First-principles data

rev-vdW-DF2 run on Ru(dmpd)2 adsorbed on Ru(10-11), dmpd: 2,4-dimethylpentadienyl (remark: this method missed its lab check) finished: adsorption energy ΔE_ads (exothermic negative) = -1.82 eV
r2SCAN+rVV10//rev-vdW-DF2 run on CH3 adsorbed on Mo(110) precovered with 5.3 Cl per nm², 1.12 nm² cell (remark: the same calculation in rev-vdW-DF2 missed its lab check on clean surfaces; the layer rearranges into a higher form than its reference, and a lower one may exist) finished: adsorption energy ΔE_ads (exothermic negative) = -1.97 eV, ΔΔE_ads vs. clean surface (positive = weaker binding) = 0.68 eV
r2SCAN+rVV10 run on BCl3 adsorbed on bare Nb(110), coverage 0.81 per nm², intact (remark: this method missed its lab check; at best metastable, as a reacted form is lower in r2SCAN+rVV10) finished: adsorbate binding energy E_b (more negative = stronger binding) = -2.54 eV
rev-vdW-DF2//r2SCAN+rVV10 run on AsH3 adsorbed on fluorinated anatase TiO2(101), with 5.2 terminal F and 5.2 bridging F per nm², intact molecule, surface coverage 0.86 nm^-2 (remark: not checked against measurements) finished: adsorbate binding energy E_b (more negative = stronger binding) = -0.17 eV
RPBE//rev-vdW-DF2 run on SiH2I2 adsorbate on a C54-type TiSi2(111) slab with Si termination and 10.3 preadsorbed CH3 per nm², slab cell with a surface area of 1.36 nm² (remark: the same calculation in rev-vdW-DF2 missed its lab check on clean surfaces; the surface itself rearranges; the layer rearranges into a lower form than its reference; the layer has a lower arrangement that the search missed; may include a further rebuilding of the surface) finished: adsorption energy ΔE_ads (exothermic negative) = 0.24 eV
HSE06-D3//r2SCAN+rVV10 run on adsorption structure of CHF3 on bare, non-hydroxylated m-HfO2(001), intact molecule, surface coverage 0.95 nm^-2 (remark: not checked against measurements; the surface is metastable, as it has a lower form; a bond of the surface opens) finished: adsorbate binding energy E_b (more negative = stronger binding) = -0.56 eV
optB88-vdW//rev-vdW-DF2 run on SiH3CH3 on CoSi(100) with mixed Co/Si termination and a Me-amd precoverage of 3.2 per nm², 1.56 nm² cell, Me-amd: N,N'-dimethylacetamidinate (remark: the same calculation in rev-vdW-DF2 missed its lab check on clean surfaces; it may split as it lands; the layer has a lower arrangement that the search missed) finished: adsorption energy ΔE_ads (exothermic negative) = -0.54 eV
optB88-vdW//rev-vdW-DF2 run on Co(CH2CHCH2)(CO)3 on Si-terminated CoSi2(111) with 16.1 preadsorbed Si atoms per nm², slab cell with a surface area of 1.49 nm² (remark: the same calculation in rev-vdW-DF2 missed its lab check on clean surfaces) finished: adsorption energy ΔE_ads (exothermic negative) = -1.05 eV
optB88-vdW//rev-vdW-DF2 run on Ir(MeCp)(cod) adsorbed on Ir(211) precovered with 7.7 CO per nm², 1.82 nm² cell, cod: 1,5-cyclooctadiene (remark: the same calculation in rev-vdW-DF2 missed its lab check on clean surfaces) finished: adsorption energy ΔE_ads (exothermic negative) = -1.41 eV
ωB97M-V//r2SCAN+rVV10 run on W(NtBu)2(NMe2)2 adsorbed on Ge(100)-(2×1), with one OH and one H on each dimer, and every OH on the same side of the row, coverage 0.39 per nm², intact (remark: not checked against measurements) finished: adsorbate binding energy E_b (more negative = stronger binding) = -0.94 eV
optB88-vdW//rev-vdW-DF2 run on Al(CH3)3 on Al-terminated Al3Ti(110) with a preadsorbed CH3 density of 8.6 × 10¹⁴ cm⁻², slab cell with a surface area of 1.4 nm² (remark: the same calculation in rev-vdW-DF2 missed its lab check on clean surfaces; the surface itself rearranges; the layer rearranges into a lower form than its reference; an adsorbed state may be short-lived; it may split as it lands; the layer has a lower arrangement that the search missed; the layer is metastable) finished: adsorption energy ΔE_ads (exothermic negative) = -0.60 eV
rev-vdW-DF2 run on AlH3(N(CH3)3) adsorbed on Al/Ni-terminated NiAl(110) precovered with 2.1 PF3 per nm², 0.94 nm² cell (remark: this method missed its lab check on clean surfaces) finished: adsorption energy ΔE_ads (exothermic negative) = -2.12 eV, ΔΔE_ads vs. clean surface (positive = weaker binding) = -0.18 eV
r2SCAN+rVV10//rev-vdW-DF2 run on CH3 on Al-terminated Al3Ta(110) with a preadsorbed CH3O density of 8.6 × 10¹⁴ cm⁻², slab cell with a surface area of 1.4 nm² (remark: the same calculation in rev-vdW-DF2 missed its lab check on clean surfaces; the surface itself rearranges; the layer rearranges into a higher form than its reference, and a lower one may exist; the layer has a lower arrangement that the search missed) finished: adsorption energy ΔE_ads (exothermic negative) = -1.41 eV, ΔΔE_ads vs. clean surface (positive = weaker binding) = 0.53 eV
r2SCAN+rVV10//rev-vdW-DF2 run on Al(N(CH3)2)Cl2 adsorbed on Al/Cu-terminated θ-CuAl2(101) (remark: the same calculation in rev-vdW-DF2 missed its lab check) finished: adsorption energy ΔE_ads (exothermic negative) = -2.41 eV, formation energy with Al(s), CH4(g), NH3(g), HCl(g) and H2(g) as reference species = -2.78 eV
RPBE//rev-vdW-DF2 run on SiH2I2 adsorbate on the Si/Ti-terminated Ti5Si3(0001) facet (remark: the same calculation in rev-vdW-DF2 missed its lab check; the program warned about an electronic state; an adsorbate has partly split; some starts fell apart, so it may be short-lived) finished: adsorption energy ΔE_ads (exothermic negative) = -1.86 eV, formation energy relative to HI(g), SiH4(g) and H2(g) = -3.08 eV
optB88-vdW//rev-vdW-DF2 run on CH3 on CH2CHCH2/Rh(211) at a precoverage of 2.8 CH2CHCH2/nm², slab cell with a surface area of 1.07 nm² (remark: the same calculation in rev-vdW-DF2 missed its lab check on clean surfaces) finished: adsorption energy ΔE_ads (exothermic negative) = -1.95 eV, ΔΔE_ads vs. clean surface (positive = weaker binding) = 0.39 eV
vdW-DF2 run on adsorbed NF3 on bare Pd(111), intact molecule, surface coverage 0.95 nm^-2 (remark: the same calculation in r2SCAN+rVV10 missed its lab check; at best metastable, as a reacted form is lower in r2SCAN+rVV10) finished: adsorbate binding energy E_b (more negative = stronger binding) = -0.22 eV
HSE06-D3//r2SCAN+rVV10 run on Si2Cl6 adsorbed on bare GaN(10-10), coverage 1.01 per nm², intact (remark: not checked against measurements; partly dissociated, with a bond stretched by over 18%; at best metastable, as a reacted form is lower in r2SCAN+rVV10) finished: adsorbate binding energy E_b (more negative = stronger binding) = -2.90 eV
r2SCAN+rVV10//rev-vdW-DF2 run on MoI4 on the Si-terminated tetragonal MoSi2(112) surface at an initial I coverage of 5.6 atoms/nm², slab cell with a surface area of 1.24 nm² (remark: the same calculation in rev-vdW-DF2 missed its lab check on clean surfaces; the surface itself rearranges; an adsorbed state may be short-lived; the search may have missed a lower arrangement of the layer) finished: adsorption energy ΔE_ads (exothermic negative) = -0.59 eV
RPBE-D3//r2SCAN+rVV10 run on CoCp2 adsorbed on 4H-SiC(0001), with one H on each top Si atom, intact molecule, surface coverage 1.02 nm^-2 (remark: not checked against measurements; the gap nearly closes, so it's sensitive to the cell and method) finished: adsorbate binding energy E_b (more negative = stronger binding) = -0.35 eV
RPBE//rev-vdW-DF2 run on MoO2Cl2 on Si-terminated Mo3Si(110) with 7.4 Cl atoms per nm² preadsorbed, slab cell with a surface area of 1.35 nm² (remark: the same calculation in rev-vdW-DF2 missed its lab check on clean surfaces; the layer rearranges into a higher form than its reference, and a lower one may exist) finished: adsorption energy ΔE_ads (exothermic negative) = 1.75 eV
r2SCAN+rVV10//rev-vdW-DF2 run on Al(N(CH3)2)3 adsorbed on Al/Sc-terminated Al3Sc(111) precovered with 6.9 Cl per nm², slab cell with a surface area of 2.03 nm² (remark: the same calculation in rev-vdW-DF2 missed its lab check on clean surfaces; the layer rearranges into a higher form than its reference, and a lower one may exist) finished: adsorption energy ΔE_ads (exothermic negative) = -1.41 eV, ΔΔE_ads vs. clean surface (positive = weaker binding) = 0.72 eV
RPBE//rev-vdW-DF2 run on WO2Cl2 adsorbed on Si-terminated tetragonal WSi2(112) precovered with 7.2 H per nm², 1.24 nm² cell (remark: the same calculation in rev-vdW-DF2 missed its lab check on clean surfaces; the layer rearranges into a higher form than its reference, and a lower one may exist) finished: adsorption energy ΔE_ads (exothermic negative) = -1.01 eV
RPBE//rev-vdW-DF2 run on SiCl4 on Si-terminated NbSi2(10-12) with 9.1 Cl atoms per nm² preadsorbed, slab cell with a surface area of 1.53 nm² (remark: the same calculation in rev-vdW-DF2 missed its lab check on clean surfaces; the surface itself rearranges; the layer rearranges into a lower form than its reference; the layer has a lower arrangement that the search missed; the search may have missed a lower arrangement of the layer; may include a further rebuilding of the surface) finished: adsorption energy ΔE_ads (exothermic negative) = 0.20 eV, ΔΔE_ads vs. clean surface (positive = weaker binding) = -0.02 eV